InAl7N8 in Cm, Mg on In's site, an ordered alloy by HSE06 -> r_min(Mg–N), charge state q = 0 1.98 Å, Δr(Mg) from the lattice site, q = 0 0.06 Å, r_min(Mg–N), charge state q = -1 2.01 Å, Δr(Mg) from the lattice site, q = -1 0.02 Å
alpha-Si3N4 in P31c, interstitial Mg by DD-RSH-CAM -> r_min(Mg–N), charge state q = +2 2.22 Å, r_min(Mg–N), charge state q = 0 2.21 Å